orthorhombic calcium metagermanate perovskite, Ca self-interstitial (Ca_i), at the allowed chemical potentials that minimize its formation energy
functional: r²SCAN with HSE06 band edges
remark: further charges may be stable
defect formation energy at the valence band maximum (q = +2): 0.98 eV

K2NiF4-type ZrBa2O4, Nb at the Zr position (Nb_Zr), at the allowed chemical potentials that minimize its formation energy
functional: r²SCAN with HSE06 band edges
remark: further charges may be stable
defect formation energy at the valence band maximum (q = +1): -3.83 eV
defect formation energy at the valence band maximum (q = -1): 4.65 eV
defect formation energy at the valence band maximum (q = -2): 9.40 eV

Ba2Zr7O16 (R-3), Nb on Zr's site, site 3a at 0 0 0, in the growth that favours it most
functional: r²SCAN with HSE06 band edges
defect formation energy at the valence band maximum (q = +1): -3.73 eV
defect formation energy at the valence band maximum (q = 0): 0.70 eV
defect formation energy at the valence band maximum (q = -1): 5.51 eV
defect formation energy at the valence band maximum (q = -2): 10.64 eV

barium indium oxide BaIn2O4 (P21/c), Mg at the In position (Mg_In), at (0.08, 0.24, 0.19), Wyckoff 4e, for the growth condition that minimizes the defect's E_f
functional: r²SCAN with HSE06 band edges
remark: further charges may be stable
defect formation energy at the valence band maximum (q = +2): 0.23 eV
defect formation energy at the valence band maximum (q = +1): 0.84 eV
defect formation energy at the valence band maximum (q = 0): 1.36 eV
defect formation energy at the valence band maximum (q = -1): 2.28 eV